Computed values

| formula | symmetry | theory | remark | result |
|---|---|---|---|---|
| Cu2CdO4 | I41/amd | DFT (r2SCAN) | - | E(VB) − E(VB−1) 0.00 eV |
| Sn4Sr3Sb | I4/mcm | DFT (r2SCAN) | - | real relative permittivity (n² − k²) at 633 nm -0.66; dielectric loss factor ε″ at 633 nm wavelength 21 |
| PuTbPBr2 | P3m1 | r2SCAN+rVV10 | - | μ_Pu (excl. 4f moments) 4.92 μ_B; μ_P (excl. 4f moments) -0.06 μ_B |
| MoNpCdO6 | P4_2nm | DFT (r2SCAN) | - | energy above the convex hull 137 meV per atom; cohesion energy 5.51 eV atom⁻¹; crystallographic density Dx 7.42 g/cm³; formation energy with SOC -2.385 eV atom⁻¹ |
| In5IrCa | P4/mmm | DFT (r2SCAN) | - | bulk modulus K 68 GPa |
| ScTm2Na3S6 | C2/m | DFT (r2SCAN) | 4f levels left out | energy above the convex hull 4 meV per atom; crystallographic density Dx 4.19 g/cm³ |
| Mg2YLa6 | Fmmm | DFT (r2SCAN) | - | N_5d(EF) of La in states/(eV·La atom) 1.22; N_4f(EF) of La in states/(eV·La atom) 0.13; N_4d(EF) of Y in states/(eV·Y atom) 1.70 |
| HfCu2Rb2Se4 | C2/m | hybrid DFT (HSE06) | - | calculated min. direct gap 0.64 eV; calculated Eg (with SOC) 0.63 eV; calculated Eg^dir (with SOC) 0.63 eV |
| Al3In2RhLa3 | P-62m | DFT (r2SCAN) | - | C11 91.4 GPa; C12 48.9 GPa; C13 49.3 GPa; C33 120 GPa; C44 58.5 GPa |
| Tl3LaTb2Se6 | C2/m | r2SCAN+rVV10 shifted to the HSE06 gap | - | real part of the refractive index for E ∥ a at 589 nm 2.95; n (E ∥ b, λ = 589 nm) 2.95; n(589 nm, E ⊥ ab) 3.04 |
| LaNaCl4 | C2/c | hybrid DFT (HSE06) | - | calculated min. direct gap 6.09 eV; calculated Eg (with SOC) 6.00 eV; calculated Eg^dir (with SOC) 6.09 eV |
| AuPd14Mn | P4/mmm | DFT (r2SCAN) | - | nearest-neighbour Pd–Pd distance 2.74 Å; nearest-neighbour Mn–Pd distance 2.76 Å; nearest-neighbour Pd–Au distance 2.77 Å |